Calculated properties

formula  system  method  remark  net s spin on the atom (in its PAW sphere) [electrons]  net p spin on the atom (in its PAW sphere) [electrons]
amorphous InGaZnO4 quenched at 270 K/ps  O atom (neighbours Ga at 1.87 Å (which has 4 O), Ga at 2.02 Å (5 O), In at 2.27 Å (6 O); 5.47 Å from the defect) at an O vacancy holding one H (charge 0; as H on metal; the missing O was bonded to 2 In, 1 Ga and 1 Zn; nearest metals Ga at 1.8 Å, Zn at 2.0 Å, In at 2.3 Å, In at 3.6 Å and In at 3.7 Å)  HSE06 on r2SCAN geometries  a learned potential made the glass; this form is never the stable one in HSE06  0.009  0.048